Computed values

Formula	Theory	Remark	Result
isolated B adatom on clean β-Mo2N(001)	transition-state theory on rev-vdW-DF2	the same calculation in r2SCAN+rVV10 missed its lab check on barriers	jump rate per path along the easiest diffusion direction at 25 °C 1e-29 s⁻¹; jump rate per path along the easiest diffusion direction at 100 °C 3e-21 s⁻¹; jump rate per path along the easiest diffusion direction at 250 °C 1.3e-11 s⁻¹; jump rate per path along the easiest diffusion direction at 400 °C 3.1e-06 s⁻¹
S adatom on Ti(0001)	transition-state theory on PBEsol	the same calculation in r2SCAN+rVV10 missed its lab check on barriers; the program warned about an electronic state; the prefactor is assumed, and may be tenfold off	jump rate per path along the easiest diffusion direction at 25 °C 4.7e+08 s⁻¹; jump rate per path along the easiest diffusion direction at 100 °C 3.9e+09 s⁻¹; jump rate per path along the easiest diffusion direction at 250 °C 4.9e+10 s⁻¹; jump rate per path along the easiest diffusion direction at 400 °C 2.1e+11 s⁻¹
Ta adatom on Pt(100)	transition-state theory on r²SCAN+rVV10	this method missed its lab check on barriers; the adatom is metastable, as it's lower once it enters or rearranges the surface	jump rate per path along the easiest diffusion direction at 25 °C 1.1e-25 s⁻¹; jump rate per path along the easiest diffusion direction at 100 °C 3.6e-18 s⁻¹; jump rate per path along the easiest diffusion direction at 250 °C 1.3e-09 s⁻¹; jump rate per path along the easiest diffusion direction at 400 °C 7.4e-05 s⁻¹
Ga/AlN(10-10) (single adatom, bare surface)	transition-state theory on r²SCAN+rVV10	this method missed its lab check on barriers	jump rate per path along the easiest diffusion direction at 25 °C 7.9e+08 s⁻¹; jump rate per path along the easiest diffusion direction at 100 °C 3.8e+09 s⁻¹; jump rate per path along the easiest diffusion direction at 250 °C 2.3e+10 s⁻¹; jump rate per path along the easiest diffusion direction at 400 °C 6.4e+10 s⁻¹
In adatom on Os(0001)	transition-state theory on PBEsol with r²SCAN+rVV10's prefactor	the same calculation in r2SCAN+rVV10 missed its lab check on barriers; only a scale, as the barrier is under 3 kT	jump rate per path along the easiest diffusion direction at 100 °C 8.2e+10 s⁻¹; jump rate per path along the easiest diffusion direction at 250 °C 1.8e+11 s⁻¹; jump rate per path along the easiest diffusion direction at 400 °C 2.9e+11 s⁻¹
single Co atom adsorbed on the Rh(111) surface at 1/4 ML Cl coverage	transition-state theory on PBEsol	not checked against measurements; the added element's arrangement is assumed; the prefactor is assumed, and may be tenfold off	jump rate per path along the easiest diffusion direction at 25 °C 5.5e+06 s⁻¹; jump rate per path along the easiest diffusion direction at 100 °C 1.1e+08 s⁻¹; jump rate per path along the easiest diffusion direction at 250 °C 3.9e+09 s⁻¹; jump rate per path along the easiest diffusion direction at 400 °C 2.9e+10 s⁻¹
Zr/TiC(100) (single adatom, bare surface)	transition-state theory on RPBE with r²SCAN+rVV10's prefactor	the same calculation in r2SCAN+rVV10 missed its lab check on barriers	jump rate per path along the easiest diffusion direction at 25 °C 1900 s⁻¹; jump rate per path along the easiest diffusion direction at 100 °C 170000 s⁻¹; jump rate per path along the easiest diffusion direction at 250 °C 2.7e+07 s⁻¹; jump rate per path along the easiest diffusion direction at 400 °C 4.5e+08 s⁻¹
Hf adatom on single-layer 1T-HfS2	transition-state theory on HSE06//r²SCAN+rVV10 with r²SCAN+rVV10's prefactor	the same calculation in r2SCAN+rVV10 missed its lab check on barriers; the program warned about an electronic state; assumes that the spin changes freely along the path	jump rate per path along the easiest diffusion direction at 25 °C 0.040 s⁻¹; jump rate per path along the easiest diffusion direction at 100 °C 26 s⁻¹; jump rate per path along the easiest diffusion direction at 250 °C 40000 s⁻¹; jump rate per path along the easiest diffusion direction at 400 °C 2.4e+06 s⁻¹